r²SCAN+rVV10 with PBEsol's Born charges and ε∞ predicts that SnO2 anatase (stress-free, space group I41/amd, the ideal anatase cell's axes a ≤ b, single domain at 0 K and fixed strain) (remark: this method missed its lab check) has an a-axis static dielectric constant of 9.57, a zero-frequency dielectric constant for E ∥ b of 9.57 and a static permittivity parallel to the c axis of 8.39.
r²SCAN+rVV10 with its own Born charges and ε∞ predicts that a rutile TiO2 supercell (8 formula units) with 4 Hf substituting for Ti (single SQS, relaxed to zero stress, space group Cm, ideal rutile axes a ≤ b, single domain, 0 K, constant strain) (remark: this method missed its lab check; the cell is polar, so this may be a frozen ferroelectric's response; undoped rutile TiO2 comes out much too soft) has an a-axis static dielectric constant of 50.1, a zero-frequency dielectric constant for E ∥ b of 50.1 and a static permittivity parallel to the c axis of 96.6.
r²SCAN+rVV10 with PBEsol's Born charges and ε∞ predicts that the Ruddlesden–Popper (RP) compound Sr3Zr2O7 (stress-free, space group Cmc21, the ideal Ruddlesden-Popper cell's axes a ≤ b, single domain at 0 K and fixed strain) (remark: not checked against measurements) has an a-axis static dielectric constant of 31.0, a zero-frequency dielectric constant for E ∥ b of 31.0 and a static permittivity parallel to the c axis of 18.2.
LDA gives the Ruddlesden–Popper (RP) compound Sr2HfO4 (stress-free, space group P42/ncm, the ideal Ruddlesden-Popper cell's axes a ≤ b, single domain at 0 K and fixed strain) an a-axis static dielectric constant of 22.3, a zero-frequency dielectric constant for E ∥ b of 22.3 and a static permittivity parallel to the c axis of 14.1.
LDA predicts that the perovskite phase of NdInO3 (Pnma cell relaxed at zero pressure then held fixed, pseudocubic frame with a ≤ b ≤ c, single-domain state at 0 K) has an a-axis static dielectric constant of 23.9, a zero-frequency dielectric constant for E ∥ b of 19.3 and a static permittivity parallel to the c axis of 19.3.
r²SCAN+rVV10 with PBEsol's Born charges and ε∞ predicts that the Ruddlesden–Popper (RP) compound Ca3Sn2O7 (stress-free, space group Cmc21, the ideal Ruddlesden-Popper cell's axes a ≤ b, single domain at 0 K and fixed strain) (remark: not checked against measurements) has an a-axis static dielectric constant of 13.7, a zero-frequency dielectric constant for E ∥ b of 13.7 and a static permittivity parallel to the c axis of 13.4.
GGA-PBEsol predicts that the perovskite phase of NdGaO3 (Pnma cell relaxed at zero pressure then held fixed, pseudocubic frame with a ≤ b ≤ c, single-domain state at 0 K) has an a-axis static dielectric constant of 20.0, a zero-frequency dielectric constant for E ∥ b of 20.9 and a static permittivity parallel to the c axis of 20.9.
r²SCAN+rVV10 with its own Born charges and ε∞ gives rutile TiO2 ((100) film strained 25% of the way to the lattice of MoO2, space group Pnnm, the ideal rutile cell's axes, single domain at 0 K and fixed strain) (remark: this method missed its lab check; undoped rutile TiO2 comes out much too soft) an a-axis static dielectric constant of 194, a zero-frequency dielectric constant for E ∥ b of 249 and a static permittivity parallel to the c axis of 270.
r²SCAN+rVV10 with PBEsol's Born charges and ε∞ gives the perovskite phase of SmAlO3 (Pnma cell relaxed at zero pressure then held fixed, pseudocubic frame with a ≤ b ≤ c, single-domain state at 0 K) an a-axis static dielectric constant of 18.4, a zero-frequency dielectric constant for E ∥ b of 20.3 and a static permittivity parallel to the c axis of 20.3.
LDA predicts that the rock-salt phase of SrO (stress-free, space group Fm-3m, pseudocubic axes a ≤ b ≤ c, single domain at 0 K and fixed strain) (remark: this method missed its lab check) has an a-axis static dielectric constant of 18.5, a zero-frequency dielectric constant for E ∥ b of 18.5 and a static permittivity parallel to the c axis of 18.5.
GGA-PBEsol predicts that the perovskite phase of SrHfO3 (Pnma cell relaxed at zero pressure then held fixed, pseudocubic frame with a ≤ b ≤ c, single-domain state at 0 K) has an a-axis static dielectric constant of 31.4, a zero-frequency dielectric constant for E ∥ b of 29.3 and a static permittivity parallel to the c axis of 29.3.
r²SCAN+rVV10 with its own Born charges and ε∞ gives Al/Ta co-substituted rutile TiO2 (1 Al and 1 Ta per 8 f.u., each replacing one Ti) (most stable of the configurations considered, (110) layer coherent with IrO2, sp. gr. Cm, a ≤ b (ideal rutile axes), single domain at 0 K, cell shape and volume fixed) (remark: this method missed its lab check; for one orientation of the dopants; the cell is polar, so this may be a frozen ferroelectric's response; undoped rutile TiO2 comes out much too soft) an a-axis static dielectric constant of 156, a zero-frequency dielectric constant for E ∥ b of 156 and a static permittivity parallel to the c axis of 201.
r²SCAN+rVV10 with PBEsol's Born charges and ε∞ predicts that the perovskite phase of CaTiO3 (Pnma cell relaxed at zero pressure then held fixed, pseudocubic frame with a ≤ b ≤ c, single-domain state at 0 K) (remark: this method missed its lab check; a very soft mode makes the permittivity uncertain along one axis; functionals disagree over twofold along one direction; the soft mode is very sensitive to the pseudopotentials; r2SCAN+rVV10 overestimates undoped CaTiO3's permittivity) has an a-axis static dielectric constant of 287, a zero-frequency dielectric constant for E ∥ b of 590 and a static permittivity parallel to the c axis of 590.
r²SCAN+rVV10 with its own Born charges and ε∞ predicts that Zn-doped anatase TiO2 (1 Zn substituting for Ti and 1 interstitial Zn per 8 formula units) (space group P1, lowest-energy configuration sampled, fully relaxed at zero pressure, a ≤ b in the parent anatase frame, single domain, strain held fixed, 0 K) (remark: this method missed its lab check; the cell is polar, so this may be a frozen ferroelectric's response) has an a-axis static dielectric constant of 43.7, a zero-frequency dielectric constant for E ∥ b of 45.5 and a static permittivity parallel to the c axis of 31.2.
r²SCAN+rVV10 with PBEsol's Born charges and ε∞ gives the Ruddlesden–Popper (RP) compound Sr2SnO4 (stress-free, space group P42/ncm, the ideal Ruddlesden-Popper cell's axes a ≤ b, single domain at 0 K and fixed strain) an a-axis static dielectric constant of 16.3, a zero-frequency dielectric constant for E ∥ b of 16.3 and a static permittivity parallel to the c axis of 11.1.
r²SCAN+rVV10 with PBEsol's Born charges and ε∞ predicts that the perovskite phase of CaSnO3 (Pnma cell relaxed at zero pressure then held fixed, pseudocubic frame with a ≤ b ≤ c, single-domain state at 0 K) has an a-axis static dielectric constant of 20.5, a zero-frequency dielectric constant for E ∥ b of 14.1 and a static permittivity parallel to the c axis of 14.1.
GGA-PBEsol predicts that the perovskite phase of YAlO3 (Pnma cell relaxed at zero pressure then held fixed, pseudocubic frame with a ≤ b ≤ c, single-domain state at 0 K) has an a-axis static dielectric constant of 16.8, a zero-frequency dielectric constant for E ∥ b of 17.1 and a static permittivity parallel to the c axis of 17.1.
LDA gives the perovskite phase of LaInO3 (Pnma cell relaxed at zero pressure then held fixed, pseudocubic frame with a ≤ b ≤ c, single-domain state at 0 K) an a-axis static dielectric constant of 28.6, a zero-frequency dielectric constant for E ∥ b of 22.7 and a static permittivity parallel to the c axis of 22.7.
r²SCAN+rVV10 with PBEsol's Born charges and ε∞ predicts that the perovskite phase of TbScO3 (Pnma cell relaxed at zero pressure then held fixed, pseudocubic frame with a ≤ b ≤ c, single-domain state at 0 K) has an a-axis static dielectric constant of 23.1, a zero-frequency dielectric constant for E ∥ b of 23.1 and a static permittivity parallel to the c axis of 28.6.
GGA-PBEsol gives the Ruddlesden–Popper (RP) compound Ba2SnO4 (stress-free, space group I4/mmm, the ideal Ruddlesden-Popper cell's axes a ≤ b, single domain at 0 K and fixed strain) an a-axis static dielectric constant of 22.9, a zero-frequency dielectric constant for E ∥ b of 22.9 and a static permittivity parallel to the c axis of 14.1.
LDA gives the Ruddlesden–Popper (RP) compound Ca3Hf2O7 (stress-free, space group Cmc21, the ideal Ruddlesden-Popper cell's axes a ≤ b, single domain at 0 K and fixed strain) (remark: not checked against measurements) an a-axis static dielectric constant of 21.5, a zero-frequency dielectric constant for E ∥ b of 21.5 and a static permittivity parallel to the c axis of 19.2.
r²SCAN+rVV10 with its own Born charges and ε∞ gives TiO2:La (rutile, 2 La_Ti + 1 V_O in 8 f.u.) (minimum-energy configuration among those tried, relaxed to σ = 0, SG P1, ideal rutile axes a ≤ b, one domain, 0 K, constant strain) (remark: this method missed its lab check; the rutile cell is probably only metastable; the rutile cell is partly reconstructed; undoped rutile TiO2 comes out much too soft) an a-axis static dielectric constant of 21.8, a zero-frequency dielectric constant for E ∥ b of 22.4 and a static permittivity parallel to the c axis of 24.3.
r²SCAN+rVV10 with its own Born charges and ε∞ predicts that the Ruddlesden–Popper (RP) compound Sr3Ti2O7 ((001) film biaxially strained by +0.5%, I4/mmm structure, indexed on the parent RP cell with a ≤ b, single domain, clamped at constant strain, 0 K) (remark: this method missed its lab check) has an a-axis static dielectric constant of 222, a zero-frequency dielectric constant for E ∥ b of 222 and a static permittivity parallel to the c axis of 25.8.
r²SCAN+rVV10 with its own Born charges and ε∞ predicts that a rutile TiO2 supercell (8 formula units) with 1 Sn substituting for Ti ((001) film at -2% biaxial strain, space group Immm, the ideal rutile cell's axes a ≤ b, single domain at 0 K and fixed strain) (remark: this method missed its lab check; functionals disagree over twofold along one direction; functionals give different space groups; undoped rutile TiO2 comes out much too soft) has an a-axis static dielectric constant of 445, a zero-frequency dielectric constant for E ∥ b of 445 and a static permittivity parallel to the c axis of 208.
r²SCAN+rVV10 with PBEsol's Born charges and ε∞ gives perovskite NdLuO3 (stress-free, space group Pnma, pseudocubic axes a ≤ b ≤ c, single domain at 0 K and fixed strain) an a-axis static dielectric constant of 22.7, a zero-frequency dielectric constant for E ∥ b of 22.7 and a static permittivity parallel to the c axis of 28.0.
LDA predicts that Ruddlesden-Popper Ca4Sn3O10 (stress-free, space group P21/c, the ideal Ruddlesden-Popper cell's axes a ≤ b, single domain at 0 K and fixed strain) (remark: the Ruddlesden-Popper cell can't hold tilts that may lower it) has an a-axis static dielectric constant of 13.9, a zero-frequency dielectric constant for E ∥ b of 13.9 and a static permittivity parallel to the c axis of 15.7.
r²SCAN+rVV10 with its own Born charges and ε∞ gives the perovskite phase of SmScO3 (Pnma cell relaxed at zero pressure then held fixed, pseudocubic frame with a ≤ b ≤ c, single-domain state at 0 K) an a-axis static dielectric constant of 24.1, a zero-frequency dielectric constant for E ∥ b of 22.9 and a static permittivity parallel to the c axis of 22.9.
r²SCAN+rVV10 with PBEsol's Born charges and ε∞ predicts that the perovskite phase of CaHfO3 (Pnma cell relaxed at zero pressure then held fixed, pseudocubic frame with a ≤ b ≤ c, single-domain state at 0 K) has an a-axis static dielectric constant of 34.7, a zero-frequency dielectric constant for E ∥ b of 23.4 and a static permittivity parallel to the c axis of 23.4.
r²SCAN+rVV10 with its own Born charges and ε∞ predicts that perovskite SrTiO3 (stress-free, space group Cc, pseudocubic axes a ≤ b ≤ c, single domain at 0 K and fixed strain) (remark: this method missed its lab check; functionals disagree on whether it's polar; the soft mode is very sensitive to the pseudopotentials; the cell is polar, so this may be a frozen ferroelectric's response; its symmetry isn't settled; omits the quantum motion that keeps real SrTiO3 non-polar) has an a-axis static dielectric constant of 435, a zero-frequency dielectric constant for E ∥ b of 720 and a static permittivity parallel to the c axis of 720.
GGA-PBEsol predicts that perovskite PbZrO3 (stress-free, space group R3c, pseudocubic axes a ≤ b ≤ c, single domain at 0 K and fixed strain) (remark: not checked against measurements; the cell is polar, so this may be a frozen ferroelectric's response) has an a-axis static dielectric constant of 70.7, a zero-frequency dielectric constant for E ∥ b of 71.1 and a static permittivity parallel to the c axis of 71.1.
r²SCAN+rVV10 with its own Born charges and ε∞ gives the 8-formula-unit anatase TiO2 cell containing 2 Al_Ti and 2 Cl_O (space group P-1, lowest-energy configuration sampled, fully relaxed at zero pressure, a ≤ b in the parent anatase frame, single domain, strain held fixed, 0 K) (remark: this method missed its lab check) an a-axis static dielectric constant of 19.8, a zero-frequency dielectric constant for E ∥ b of 22.2 and a static permittivity parallel to the c axis of 9.61.
r²SCAN+rVV10 with its own Born charges and ε∞ gives rutile TiO2 ((001) film at +0.5% biaxial strain, space group I212121, the ideal rutile cell's axes a ≤ b, single domain at 0 K and fixed strain) (remark: this method missed its lab check; its symmetry isn't settled; undoped rutile TiO2 comes out much too soft) an a-axis static dielectric constant of 285, a zero-frequency dielectric constant for E ∥ b of 285 and a static permittivity parallel to the c axis of 470.